Calculated properties

formula	space group	system	functional	result
hexagonal Ag₃Cu₂In	P6̄m2	-	DFT-PBE	unit-cell parameter a 2.966 Å; c-axis length 13.41 Å
trigonal NbSi₂C₃	P3m1	nitrogen replacing carbon (NC) (next to 1 Nb and 3 Si), 1 out of 12	DFT-r2SCAN	unit-cell parameter a 3.138 Å; c-axis length 8.120 Å; average distance from the dopant site to its 4 nearest neighbors 1.984 Å; change in cell volume per atom -0.873 %
trigonal MgCdSSe	P3m1	-	DFT-r2SCAN	unit-cell parameter a 4.173 Å; c-axis length 6.816 Å; density 4.003 g/cc; nearest-neighbor distance averaged over all atoms 2.531 Å; shortest interatomic distance d_min 2.498 Å
tetragonal Hg₂STe	P4̄m2	bromine replacing sulfur (BrS), doped with 25% bromine and biaxially strained by -0.5% in the (001) plane	DFT-PBE	unit-cell parameter a 4.461 Å; c-axis length 6.599 Å; average distance from the dopant site to its 4 nearest neighbors 3.068 Å; change in cell volume per atom 3.975 %
Ti2FeCo	P4/mmm	Mn substituting for Co, 25% Mn	DFT-PBE	unit-cell parameter a 4.196 Å; c-axis length 2.963 Å; average distance from the dopant site to its 8 nearest neighbors 2.551 Å; change in cell volume per atom -0.448 %
tetragonal CdP₂ (cadmium diphosphide)	I4₁22	aluminum replacing cadmium (AlCd), 1 out of 8	DFT-PBEsol	unit-cell parameter a 7.583 Å; c-axis length 4.478 Å; average distance from the dopant site to its 4 nearest neighbors 2.475 Å; change in cell volume per atom -1.365 %
monoclinic Hf₅ZrTiN₇	Cm	-	DFT-r2SCAN	unit-cell parameter a 5.512 Å; length of lattice vector b 3.183 Å; c-axis length 18.25 Å
WAl5	P6322	Ga substituting for Al (site 2 of 3), 1 in 30	DFT-PBE	unit-cell parameter a 4.915 Å; c-axis length 8.875 Å; average distance from the dopant site to its 12 nearest neighbors 2.798 Å; change in cell volume per atom 0.059 %
trigonal Mg₄Se₃Te	P3m1	-	DFT-PBEsol	unit-cell parameter a 4.304 Å; c-axis length 13.87 Å
Ti2Ta2Si3Ge	Pm	Ga substituting for Ge, 1 in 4	DFT-r2SCAN	unit-cell parameter a 4.645 Å; length of lattice vector b 3.520 Å; c-axis length 7.648 Å; average distance from the dopant site to its 8 nearest neighbors 2.724 Å; change in cell volume per atom -0.027 %
MoTe₂ (molybdenum ditelluride)	-	2D form	DFT-PBEsol	unit-cell parameter a 3.491 Å; nearest-neighbor distance averaged over all atoms 2.705 Å; thickness excluding van der Waals radii 3.607 Å; average nearest-neighbor distance around Mo (CN = 6) 2.705 Å
tetragonal Y₂InN₃	P4/mmm	-	DFT-r2SCAN	unit-cell parameter a 3.421 Å; c-axis length 14.42 Å; density 6.584 g/cc; nearest-neighbor distance averaged over all atoms 2.379 Å; average nearest-neighbor distance around Y (CN = 6) 2.417 Å
monoclinic Ge₅Si	P2₁	boron replacing silicon (BSi), 1 out of 4	DFT-PBEsol	unit-cell parameter a 5.564 Å; length of lattice vector b 5.577 Å; c-axis length 8.824 Å; average distance from the dopant site to its 4 nearest neighbors 2.134 Å; change in cell volume per atom -3.582 %
orthorhombic Ag₁₁CuSn₄	Pmm2	-	DFT-PBE	unit-cell parameter a 4.796 Å; length of lattice vector b 6.057 Å; c-axis length 10.49 Å
trigonal AuInSn	P3m1	-	DFT-PBE	unit-cell parameter a 3.772 Å; c-axis length 6.133 Å; density 9.460 g/cc; nearest-neighbor distance averaged over all atoms 2.844 Å; shortest interatomic distance d_min 2.837 Å
In4TeSe2S	R3m	-	PBE+D3(BJ)	unit-cell parameter a 4.074 Å; c-axis length 49.82 Å